Simulation summary

MoFeSi2 (P2_1, #4), +1.5% [010]/[100] shear strain by GGA-PBEsol → calculated bandgap 0.00 eV
Ti2PbSrO6 (P4/mmm, #123) by GGA-PBEsol → calculated bandgap 1.84 eV [experiment: Pb0.5Sr0.5TiO3 (alloy): optical gap 3.55 eV (film)]